Formula & Space group & Theory & Remark & Formation energy [eV/atom] \\
\hline
Zn2Sc & P6/mmm & DFT-LDA & doubtful: it includes the strain energy of another functional's geometry & -0.38 \\
In2CuAgSe4 & I-42m & r2SCAN+D3(BJ) & - & -0.52 \\
Hf2Sb & I4/mmm & r2SCAN+rVV10 & doubtful: it includes the strain energy of another functional's geometry & -0.46 \\
ZrLaTe3 & C2/m & r2SCAN meta-GGA & - & -1.41 \\